DFT results

According to r²SCAN with HSE06 band edges, Rh replacing In (Rh_In) in cubic ordered In0.25Al0.75As (P-43m, #215) (chemically ordered alloy) (remark: less sure for a partly filled d or f shell) has a (+1/0) level relative to the valence band maximum of 0.73 eV, a (+1/0) level's depth below the conduction band minimum of 1.42 eV, a (0/-1) level relative to the valence band maximum of 1.04 eV and a (0/-1) level's depth below the conduction band minimum of 1.11 eV. According to r²SCAN+rVV10, the reaction Ge-H* + Zr(NMe2)4 → Ge-Zr(NMe2)3* + HNMe2 (ligand exchange on a hydrogen-ended surface) on dimerized Ge(100)-(2×1), θ(H) = 1 ML, one H on every dimer atom (1.28 nm² surface cell) (remark: not checked against measurements) has a binding energy before reaction (negative if bound) of -0.70 eV, a ΔE_rxn from the separated reactants to the separated products of -0.55 eV, a reaction energy ΔE, separated reactants → adsorbed products (before desorption) of -1.06 eV and an energy required to desorb the gaseous product of 0.52 eV. At the BEEF-vdW on rev-vdW-DF2 geometries level, an ordered monolayer of the aminosilane C10H16F9NSi (O-H* + R-SiMe2(NMe2) → O-SiMe2R* + HNMe2, R = 1H,1H,2H,2H-perfluorohexyl) on (0001) plane of low quartz (α-SiO2) with a silanol number of 9.7 OH/nm² (all geminal) (molecular coverage 1.95 nm⁻², 2 per periodic cell) (remark: this kind of calculation missed its lab check; such changes were mostly too negative) shows a change in work function after coating, taken as the vacuum-level step with band bending neglected of -0.04 eV. At the HSE06 level, the Si-H pair (Si_Al–H_i) in α-Al2O3 (R-3c, #167) (M_tot = 0 μ_B at q = +2, M_tot = 1 μ_B at q = +1) (remark: it has rearranged away from the named sites; one charge is never the lowest (negative U); the pair isn't bound at some charges; such values missed their lab check) shows a ΔE_rel at q = +2, initial geometry q = +1 of 4.32 eV. At the rev-vdW-DF2 level, the band of the rock of CH3 bonded to N (mixed with the antisymmetric N-C stretch of CH3 bonded to N; the lower in wavenumber of 2 such; 3 modes per cell) at the reacting site after the step SiMe3(NMe2) → SiMe3* + NMe2* on bare monoclinic HfO2(-111) (1.3 nm² cell) (remark: such values missed their lab check in r2SCAN+rVV10; the product may have lower forms) shows an intensity-weighted average harmonic wavenumber of 1091 cm⁻¹. At the r²SCAN+rVV10 level, a surface Ir atom (bonded to 9 Ir, and to Cl of the adsorbate; level with the adsorbate-free surface's top heavy atom; one of 5 alike) beside the adsorbed product of the step MoCl5 → MoCl4* + Cl* on adsorbate-free Ir(111) (adsorbate coverage of 0.98 per nm²) (remark: the product may have lower forms) shows an Ir-Ir bond length (min) of 2.64 Å, a length of the longest iridium–iridium bond of 2.78 Å and an interatomic distance of the Ir-Cl bond (substrate to adsorbate) of 2.51 Å. At the BEEF-vdW on rev-vdW-DF2 geometries level, an ordered monolayer of the alkyne C12H5F17 (C-H* + R-C≡CH → C-CH=CHR*, R = 1H,1H,2H,2H-perfluorodecyl) on diamond(111) fully terminated by H, one H per top-layer C atom (molecular coverage 2.61 nm⁻², 1 per periodic cell) (remark: not checked against measurements) shows a reaction energy per molecule relative to the uncoated surface and gas-phase molecules (negative = favorable) of -1.64 eV. At the HSE06 on r²SCAN geometries level, an O atom (bonded to 1 In, 1 Ga and 1 Zn; 3.09 Å from the defect) at an O vacancy holding one H (charge -1; as H on metal; the missing O was bonded to 2 In, 1 Ga and 1 Zn; nearest metals Zn at 1.9 Å, In at 2.3 Å, In at 2.3 Å, Ga at 2.5 Å and In at 3.4 Å) in amorphous In-Ga-Zn oxide (In:Ga:Zn = 1:2:1) (remark: such values missed their lab check; a learned potential made the glass; it may ionize in a larger cell; metals trap two of the electrons, and in HSE06 such forms are almost never as stable as charge +1) shows a NQCC C_Q for ¹⁷O of 2.90 MHz. According to DD-PBE0 on HSE06 geometries, Sc replacing La (Sc_La) in hexagonal La2O3 (P-3m1, #164) (charge +1, spin 1/2, about Cs symmetry, nucleus: Sc with 4 O at 1.99 to 2.02 Å, part of the defect, 3.15 Å from the atom with the most spin) (remark: transition-metal guests' couplings missed their lab check) has a ⁴⁵Sc isotropic hfc constant of -8.44 MHz and an anisotropic hyperfine constant b of ⁴⁵Sc (A∥ = a + 2b) of -0.43 MHz. At the r²SCAN+rVV10 level, a free-standing (010) film of 6 cation layers cut from polar orthorhombic (Pca21) HfO2 (polar axis c, 2×1 cell, bare, doped with 2 Gd for Hf and 1 O vacancy per 53 Å² cell, dopants in the middle layers) (remark: not checked against measurements; includes the doped film's leaving its phase; its sign can depend on which middle layer the dopants took) shows a change in vacuum level difference upon doping (initially higher-E_vac face minus initially lower-E_vac face) of -0.36 eV. At the r²SCAN-D4//ωB97X-D3(BJ) level, the ligand-exchange pathway from W(CH3)6 + Zn(C2H5)2 to W(C2H5)(CH3)5 + Zn(C2H5)(CH3) in the gas phase (remark: not checked against measurements) shows a ΔHTS (298 K, singlet, step 1 of 2, vs. separated reactants) of 1.4 kJ mol⁻¹. At the PBEsol at r²SCAN's lattice level, the Ga-N pair (Ga_Mg–N_O) in MgO (charge 0, C4v symmetry, local vibrational mode: the only one, mainly a stretch of Ga-N) (remark: its lab check passed, but had no case like this; may lie within the host's longitudinal optical band) shows a wave number within the harmonic approximation of 700 cm⁻¹.